Q: What does r²SCAN give for an O vacancy with added Cl near the interface of amorphous Al2O3 on amorphous SiO2 (1.2 Å into the amorphous Al2O3 from interface 1) (remark: one site in one model; a nearby site is lower; a lower state of another sort isn't counted; includes a wider rearrangement of the stack; a lower structure may be missing; not checked against measurements)?
A: The binding energy (positive if bound) relative to a free Cl atom (Fermi level at the VBM of amorphous Al2O3) is 1.23 eV and the binding energy (positive if bound) relative to a free Cl atom (Fermi level at mid-gap of amorphous Al2O3) is 3.41 eV.

Task: estimate the HSE result for the Cl-decorated •Si≡Si_3 center in the near-interface region of a HfSiO4/Si(001) stack (0.6 Å into the Si from interface 2, the lower (001) face of Si against HfSiO4) (remark: one site in one model; the site was built around H, so may be tight; a lower structure may be missing; not checked against measurements).
Answer: binding energy (positive if bound) relative to a free Cl atom (charge 0 before and after) 3.82 eV, binding energy (positive if bound) relative to a free Cl atom (Fermi level at the VBM of Si) 3.73 eV, binding energy (positive if bound) relative to a free Cl atom (Fermi level at mid-gap of Si) 3.82 eV and binding energy (positive if bound) relative to a free Cl atom (Fermi level at the CBM of Si) 3.54 eV